Simulation summary

- SrCdCu2As2 (strontium cadmium copper arsenide) in P-3m1, no. 164: PET-MAD-S 1.6 (machine-learned potential) elastic constant C11 144.8 GPa, elastic constant C12 52.00 GPa, elastic constant C13 41.98 GPa, elastic constant C33 75.54 GPa, elastic constant C44 3.44 GPa
- Bi4Te4SeS in P2/m, no. 10, -2.25% strain along the [010] axis, no transverse cell relaxation: HSE06+D3 calculated direct gap Eg,dir 0.721 eV, E(ε) − E(0) 4.125 meV/atom, σ (uniaxial, tension positive) -1.847 GPa